Calculated properties

Compound & Space group & Case & Method & Remark & Result \\
\hline
the reaction Zr(C2H4)F3* → ZrF3* + C2H4* on Al-terminated D023-ZrAl3(110) & - & - & harmonic transition-state theory on RPBE//rev-vdW-DF2 & the saddle has no imaginary mode on a rigid slab & log10 of the rate constant of the forward reaction in s⁻¹ at 200 °C 2.3; log10 of the rate constant of the forward reaction in s⁻¹ at 300 °C 4.2; log10 of the rate constant of the forward reaction in s⁻¹ at 400 °C 5.6; log10 of the reverse rate constant in s⁻¹ at 300 °C, per site at unit coverages 6.0 \\
non-crystalline Ga-Zn oxide of metal composition Ga:Zn = 1:1 & - & Ga atom (bonded to 4 O at 1.82 to 1.87 Å), non-defective cell, melt-quench realization 7 & r2SCAN & such values missed their lab check; a learned potential made the glass & ⁷¹Ga quadrupole coupling C_Q (eQV_zz/h) 8.7 MHz; quadrupolar asymmetry parameter η$_Q$ 0.69 \\
SiH$_2$I$_2$* on Si-terminated C54-TiSi$_2$(111) precovered by Cl* at 10.3 nm⁻² & - & supercell area of 1.36 nm² & rev-vdW-DF2 & the surface itself rearranges; the layer rearranges into a lower form than its reference; the layer has a lower arrangement that the search missed; may include a further rebuilding of the surface & total net Bader charge summed over the adsorbate atoms 0.03 e; change in work function due to adsorption 0.03 eV; largest harmonic frequency of the adsorbed species 2197 1/cm \\
InGaZnO$_4$ (amorphous, quench rate = 270 K/ps) & - & Ga atom (bonded to 4 O; 3.51 Å from the defect) at an O vacancy with one H 2.3 Å away (charge -1; as H on metal; the missing O was bonded to 2 In and 2 Zn; the metals nearest to the vacant site are Zn at 1.6 Å, In at 1.8 Å, Zn at 1.9 Å, In at 2.3 Å and Ga at 3.4 Å) & LAK on r2SCAN geometries & such values missed their lab check; a learned potential made the glass; it may ionize in a larger cell; metals trap two of the electrons, and in HSE06 such forms are almost never as stable as charge +1; the sign means little, as η is near 1 & ⁷¹Ga quadrupole coupling C_Q (eQV_zz/h) 7.7 MHz \\
niobium mononitride (NbN) & #187 & antimony impurity atoms dissolved, chemical potentials bounded by the elemental phases or spontaneous vacancy formation, competing compounds not considered & optB86b-vdW on r2SCAN geometries & the same calculation in r2SCAN missed its lab check; this route is in doubt & activation energy for N-vacancy-mediated diffusion at equilibrium under Nb-rich conditions, referenced to the most stable site 7.38 eV; N-rich equilibrium activation enthalpy of diffusion via V_N, with its most stable site as the zero of energy 15.39 eV \\
cyclo[C(CHCH$_2$)CH(O)CHCHCH]* + O* → cyclo[C(CHCH)CH(O)CHCHCH]* + OH* on Rh(100) & - & - & harmonic transition-state theory on r2SCAN+rVV10//rev-vdW-DF2 & the same calculation in rev-vdW-DF2 missed its lab check on barriers & log10(k$_f$/s⁻¹) at 200 °C, per site at unit coverages -0.2; log10(k$_f$/s⁻¹) at 300 °C, per site at unit coverages 2.0; log10(k$_f$/s⁻¹) at 400 °C, per site at unit coverages 3.5; log10 of the reverse rate constant in s⁻¹ at 300 °C, per site at unit coverages 1.5 \\
non-crystalline In-Ga oxide of metal composition In:Ga = 1:2 & - & O atom (bonded to 1 In and 2 Ga; 3.05 Å from the defect) at an O vacancy holding two H (charge +2; as one H on metal and a hydroxyl; the missing O was bonded to 1 In and 2 Ga; nearest metals Ga at 1.9 Å, In at 2.2 Å, Ga at 2.5 Å, Ga at 2.8 Å and Ga at 3.6 Å) & HSE06 on r2SCAN geometries & such values missed their lab check; a learned potential made the glass & C_Q (e²qQ/h) of ¹⁷O 4.99 MHz \\
homogeneous gas-phase conversion of HfI$_4$ to Hf(N(CH$_3$)$_2$)I3 by ligand exchange with Al(N(CH$_3$)$_2$)3 releasing Al(N(CH$_3$)$_2$)2I & - & - & ωB97X-D3(BJ) & - & length of the newly formed Hf–N bond in the first product 1.97 Å; Hf–N Mayer bond order in the first product (new bond) 1.24; Hirshfeld partial charge on the Hf atom of the first product 0.48 e; Al-I bond length in the second product (bond formed by the reaction) 2.46 Å; Mayer bond order of the new Al-I bond in the second product 1.13; Hirshfeld charge at the Al center of the second product 0.52 e \\
gaseous GaCl3(PH3) & - & name: trichloro(phosphine)gallium & G0W0@ωB97X-D3(BJ)//ωB97X-D3(BJ) & not checked against measurements & electron binding energy of occupied level 2, numbered downward from the highest with degenerate levels taken together 11.6 eV; electron binding energy of occupied level 3, numbered downward from the highest with degenerate levels taken together 13.0 eV; electron binding energy of occupied level 4, numbered downward from the highest with degenerate levels taken together 13.2 eV; electron binding energy of occupied level 5, numbered downward from the highest with degenerate levels taken together 16.0 eV; electron binding energy of occupied level 6, numbered downward from the highest with degenerate levels taken together 16.0 eV; electron binding energy of occupied level 7, numbered downward from the highest with degenerate levels taken together 23.1 eV \\
non-crystalline In-Zn oxide of metal composition In:Zn = 5:1 & - & O atom (bonded to 3 In; 3.10 Å from the defect) at an O vacancy (charge +2; the missing O was bonded to 3 In; nearest metals In at 2.5 Å, In at 2.6 Å, In at 2.6 Å, In at 3.4 Å and In at 3.4 Å) & r2SCAN & not checked against measurements; a learned potential made the glass; without the cell's charged background, about 0.2 eV higher per unit of positive charge; with the core hole its sign may differ & O 1s binding energy shift in the initial-state approximation, relative to the O mean in the pristine film -0.15 eV; O 1s BE shift (initial state only, same atom, defective minus pristine) 0.18 eV \\
H-Ge(111) surface with each top Ge atom singly terminated & - & etch step (*Ge)SiH2Cl + HCl(g) → *GeH + SiH2Cl2(g) (HCl breaking the last Si-Ge back bond), cell area 1.25 nm² & HSE06-D3(BJ)//r2SCAN+rVV10 & not checked against measurements & adsorption energy E$_{ads}$ before reaction (negative = exothermic) -0.25 eV; reaction energy ΔE$_r$ (free reactants → free products) -0.29 eV; E(adsorbed products) − E(separated reactants) -0.63 eV; desorption energy of the gas-phase product 0.34 eV \\
shorted FeCAP made of (001)-oriented Pca21 Hf$_{0.5}$Zr$_{0.5}$O$_2$ and W(110) electrodes & - & 8 cation planes thick, ordered alloy, bcc W strained to fit the film, abrupt single-domain model, polarization counted from cubic fluorite, with Hf in place of all the outermost cations at its top interface, polarized away from the top interface & r2SCAN+rVV10 & the same calculation in HSE06 missed its lab check & electron barrier height for polarization directed away from the interface 1.50 eV; Schottky barrier for electrons Φ$_{Bn}$ (P toward the contact) 2.06 eV; φ$_{Bp}$ at the interface where P points from the electrode into the film 3.12 eV; φ$_{Bp}$ at the interface where P points from the film into the electrode 2.56 eV \\
Si$_{0.25}$Ge$_{0.75}$(001)-(2×1) with all other surface sites capped by H & - & band of the symmetric stretch of H bonded to B and Si (mixed with the antisymmetric stretch of H bonded to B and Si; one mode per cell) at the reacting site after the step B2H6(g) → BH3* + BH3(g) (at the two atoms of one dimer (bare Si and bare Si)), 2.5 nm² surface cell & r2SCAN+rVV10 & the product may have lower forms & participation of the named motion in the band 64 % \\
amorphous multicomponent oxide with In, Ga and Zn cations in a mole ratio of 5:1:6 & - & O atom (bonded to 3 In and 1 Ga at 1.89 to 2.26 Å), non-defective cell, melt-quench realization 7 & r2SCAN & such values missed their lab check; a learned potential made the glass & C_Q (e²qQ/h) of ¹⁷O -1.80 MHz; quadrupolar asymmetry parameter η$_Q$ 0.77 \\
O$_3$(ads) → O$_2$(ads) + O(ads) on Ru(0001) at a C$_2$H$_5$ precoverage of 2.9 nm⁻² & - & supercell area of 1.02 nm² & harmonic transition-state theory on r2SCAN+rVV10//rev-vdW-DF2 & the same calculation in rev-vdW-DF2 missed its lab check on clean surfaces' barriers; an adsorbed state may be short-lived; it may split as it lands; the layer rearranges into a higher form than its reference, and a lower one may exist; the search may have missed a lower arrangement of the layer; no saddle, as the path falls straight to the products; may be too fast, as any rise to the separated fragments isn't counted; a reactant or product has no intact minimum & log10 of the reverse rate constant in s⁻¹ at 300 °C, per site at unit coverages -18.9 \\
grain-boundary Au in bcc Mo, S3 (112)[1-10] symmetric tilt boundary & - & replacing Mo at the most open boundary site, coverage of one solute atom per 0.73 nm² & r2SCAN & this method missed its lab check & dopant or impurity segregation energy, bulk Mo substitutional site as zero (negative if trapped) -0.47 eV \\
the reaction NiCp2* + H* → Ni(Cp)* + CpH* on Ni/Si-terminated NiSi(010) (axes b < a < c) & - & - & harmonic transition-state theory on rev-vdW-DF2 & this method missed its lab check on barriers; the path may rise further; a much lower path may exist; only an estimate, as no saddle converged & log10(k$_f$/s⁻¹) at 200 °C, per site at unit coverages -3.9; log10(k$_f$/s⁻¹) at 300 °C, per site at unit coverages -1.0; log10(k$_f$/s⁻¹) at 400 °C, per site at unit coverages 1.1; log10 of the reverse rate constant in s⁻¹ at 300 °C, per site at unit coverages -21.8 \\
intermediate in the aqueous oxidation of the Ge-Si bond of Ge(OH)-Si at a corner of a ten-atom cage cut from silicon and capped with H, as on a (111) face, with Si elsewhere (a cluster model of SiGe) by HO2⁻ & - & 3 further explicit waters, etchant at 1 mol/L, multistep oxidation; at this point: with the bond whole & B3LYP-D4/C-PCM & - & germanium–silicon separation along the bond to the leaving group 2.408 Å \\
Pca2₁ HfO$_2$ with La on 6.25% and P on 6.25% of the cation sites & - & zero pressure, one Hf$_{28}$La$_2$P$_2$O$_{64}$ SQS & r2SCAN & - & average clamped static dielectric constant 29.7; low-frequency dielectric constant along [100], the long axis, at constant strain 22.1; ε$_{22}$(0), electronic plus ionic, at fixed strain 28.8; low-frequency dielectric constant along [001], the polar axis, at constant strain 38.1 \\
pristine Ag(111) & - & ordered monolayer of the alkyne C6H10 (R-C≡CH → RCC* + ½ H2, R = butyl), coverage 5.56 molecules nm⁻², 2 per surface cell & rev-vdW-DF2 & this kind of calculation missed its lab check & monolayer thickness (top atom of the uncoated surface to top atom of the molecules, excluding H) 7.6 Å \\
amorphous multicomponent oxide with In, Ga and Zn cations in a mole ratio of 3:1:1 & - & In atom (bonded to 5 O; 3.61 Å from the defect) at an O vacancy with one H 2.9 Å away (charge -1; as H on metal; the missing O was bonded to 2 In, 1 Ga and 1 Zn; the metals nearest to the vacant site are In at 1.4 Å, Ga at 1.7 Å, In at 2.5 Å, Zn at 2.5 Å and In at 3.6 Å) & LAK on r2SCAN geometries & such values missed their lab check, which had only other elements; a learned potential made the glass; metals trap two of the electrons, and in HSE06 such forms are almost never as stable as charge +1 & ¹¹⁵In quadrupolar coupling constant C_Q -251 MHz \\
amorphous GeSe2 & - & reaction Se-Se + HCl → Se-Cl + H-Se of one molecule with one Se-Se bond, at one 2.35 Å bond picked as typical, with the attacked Se bonded to 1 Se and 1 Ge, and the leaving Se to 1 Se and 1 Ge at an angle of 96° to the bond & transition-state theory on r2SCAN+rVV10 & not checked against measurements; a learned potential made the glass; other bonds change too; the highest of 2 saddles; the attacked bond doesn't fully break; no tunnelling or back reaction & log10 prefactor (s⁻¹, incl. ZPE term, 900 °C) 13.1 \\
α-cristobalite SiO$_2$(101) slab with 4.9 single Si–OH groups per square nanometer of surface & - & reaction O-B(OiPr)2* + H2O → O-B(OH)(OiPr)* + iPrOH (co-reactant's ligand exchange; following O-H* + B(OiPr)3 → O-B(OiPr)2* + iPrOH; the grafted B is bonded to one O of the surface), cell area 1.63 nm² & r2SCAN+rVV10 & - & post-reaction HOMO level of the slab relative to E$_{vac}$ (any gaseous by-product removed) -7.53 eV; vacuum-aligned lowest empty level of the slab after reaction and purge of any gaseous product -1.60 eV; difference in surface-normal dipole per cell, reacted surface without any gaseous product minus the step's starting surface (positive towards the vacuum) -0.31 e Å \\
niobium metal (Nb) & #229 & chlorine diffusing interstitially, at 1 bar Cl$_2$, assuming a dilute solution and no compound formation & PBEsol + harmonic transition-state theory on rescaled r2SCAN geometries and vibrations & not checked against measurements & log10 P (permeability in atoms/m/s, T = 100 °C) -9.0; log10 P (permeability in atoms/m/s, T = 400 °C) 2.8; log10 P (permeability in atoms/m/s, T = 800 °C) 8.3 \\